compound & symmetry & case & theory & remark & result \\
\hline
monoclinic ZnRuO$_4$ & P2/c & $\mathrm{Cl_{i}}$ & r2SCAN & with the framework broken & binding energy of one added Cl atom -3.03 eV \\
hexagonal ZnTi$_4$N$_3$ & P6$_3$/mmc & $\mathrm{Cl_{i}}$ & r2SCAN & with the framework broken & binding energy of one added Cl atom 0.80 eV \\
monoclinic strontium monoaluminate & - & $\mathrm{Cl_{i}}$ & r2SCAN & - & binding energy of one added Cl atom -1.35 eV; volume that one added Cl atom takes up 9.5 Å³; change of the cell's net moment with one Cl atom added 1 μB \\
trigonal Zn$_5$Te$_4$Se & P3m1 & $\mathrm{Cl_{i}}$ & r2SCAN+rVV10 & may include the filling of a band & binding energy of one added Cl atom -0.88 eV \\
FeAl3Si2 & Pbcn & interstitial Cl & r2SCAN & - & binding energy of one added Cl atom -1.21 eV; volume that one added Cl atom takes up 22.5 Å³; change of the cell's net moment with one Cl atom added 0.00 μB \\